First-principles data

Within r2SCAN+rVV10, a loss peak (mostly the O-C stretch of CH3 bonded to O) in the infrared difference spectrum (after less before, reacting groups only, field normal to the surface, 20 cm-1 line width) of the step O-Hf(OMe)3* + H2S → O-Hf(OMe)2(SH)* + MeOH (earlier: Hf(OMe)4 monomer binds at O-H and loses OMe as MeOH) on α-cristobalite SiO₂(101) with a single-silanol density of 4.9 nm⁻² (cell area 1.6 nm²) (remark: such values missed their lab check in r2SCAN+rVV10; the product may have lower forms) is found to have a harmonic wavenumber of 1206 cm-1.

The band of the Si-Si stretch of SiH3 bonded to Si (mixed with the motion of the slab's own bonds; one mode per cell) at the reacting site after the step Si2H6(g) → SiH3* + SiH3* (at two bonded surface atoms (bare Si and bare Ge)) on otherwise H-saturated Si(110) surface (cell area 1.3 nm²) was studied in DFT-PBEsol (remark: the product may have lower forms; less sure, as it couples to atoms that were held), where its harmonic wavenumber equals 442 cm-1.

Within r2SCAN+rVV10, a gain peak (mostly the antisymmetric deformation of CH3 bonded to N; the 3rd highest in wavenumber of 3 such) in the infrared difference spectrum (after less before, reacting groups only, field normal to the surface, 20 cm-1 line width) of the step O-H* + Hf(NMe2)4 → O-Hf(NMe2)3* + HNMe2 on (0001)-oriented β-Si₃N₄ with 6.0 OH and 6.0 NH surface species per nm² (cell area 1.5 nm²) (remark: such values missed their lab check in r2SCAN+rVV10; the product may have lower forms) is found to have a harmonic wavenumber of 1452 cm-1.

Ga on Zr's site next to Si on Zr's site in monoclinic ZrO2 (P21/c) (charge -1, C1 symmetry, local vibrational mode: the 3rd highest of 3) was studied in HSE06 at r2SCAN's lattice (remark: its lab check passed, but had no case like this; may lie within the host's longitudinal optical band), where its harmonic wavenumber equals 862 cm-1.

The (Beᵢ + Mg_{Ga}) complex in wurtzite gallium nitride (P6₃mc, no. 186) (charge +1, Cs symmetry, local vibrational mode: the 2nd highest of 8) was studied in HSE06 at r2SCAN's lattice, where its harmonic wavenumber equals 818 cm-1.

The (Va_{Si} + C_{Si}) complex in zinc-blende SiGe (F4̄3m, no. 216) (an ordered alloy, charge -1, Cs symmetry, local vibrational mode: the highest of 3) was studied in DFT (r2SCAN) (remark: the ground state's spin is unsure; a nearby empty level may soften the modes too much; the cell may be too small), where its harmonic wavenumber equals 522 cm-1, its harmonic frequency calculated in the 64-atom host supercell with one k-point equals 526 cm-1 and its harmonic frequency with ¹³C substituted for ¹²C at the defect C atom equals 503 cm-1.

The band of the antisymmetric C-H stretch of CH3 bonded to N (2 modes per cell) at the reacting site after the step NMe2* → NMe* + CH3* (earlier: NMe2 is adsorbed alone) on bare Ru(0001) (1.0 nm² cell) was studied in DFT-PBEsol (remark: such values missed their lab check in r2SCAN+rVV10; the product may have lower forms), where its intensity-weighted harmonic frequency ΣI_iω_i/ΣI_i equals 2999 cm-1.

The (Hᵢ + N_{O}) complex in polar orthorhombic hafnium oxide (Pca2₁, no. 29) (charge +2, at a 3-fold site of O, C1 symmetry, local vibrational mode: the highest of 4, mainly a stretch of N-H) was studied in HSE06 at r2SCAN's lattice, where its harmonic wavenumber equals 3489 cm-1.

The band of the O-H stretch of hydrogen-bonded OH bonded to Al and Hf (one mode per cell) at the reacting site after the step O-H* + Hf(NMe2)4 → O-Hf(NMe2)3* + HNMe2 on AlN(101̄0) with OH and H coadsorbed one per site on all first-layer Al and N atoms respectively (cell area 0.9 nm²) was studied in DFT-PBEsol (remark: the product may have lower forms), where its harmonic wavenumber equals 3343 cm-1.

Within DFT-PBEsol, the band of the C-C stretch of CH bonded to two C and Hf (mixed with the bend of CH bonded to two C and Hf; C-C stretch of CH3 bonded to C; the 4th highest in wavenumber of 4 such; one mode per cell) at the reacting site after the step O-H* + Hf(MeCp)2Me(OMe) → O-Hf(MeCp)2(OMe)* + CH4 on hydroxylated α-Al2O3(0001), with 15.3 bridging OH per nm² (1.4 nm² cell) (remark: such values missed their lab check in r2SCAN+rVV10; the product may have lower forms) is found to have a harmonic wavenumber of 1254 cm-1.

The (N_{O} + B_{Mg}) complex in magnesium oxide (Fm3̄m, no. 225) (charge 0, Cs symmetry, local vibrational mode: the 2nd highest of 4) was studied in DFT (r2SCAN) (remark: its lab check passed, but had no case like this), where its harmonic wavenumber equals 938 cm-1, its harmonic vibrational frequency with the defect's ¹⁴N replaced by ¹⁵N equals 937 cm-1 and its ω_harm (defect B: ¹¹B → ¹⁰B) equals 972 cm-1.

Within rev-vdW-DF2, the band of the bend of CH bonded to two C and Ru (the 2nd highest in wavenumber of 6 such; one mode per cell) at the reacting site after the step RuCp2 → Ru(C5H5)* + C5H5* on bare W(110) (1.1 nm² cell) (remark: such values missed their lab check in r2SCAN+rVV10; the product may have lower forms) is found to have a harmonic wavenumber of 1241 cm-1.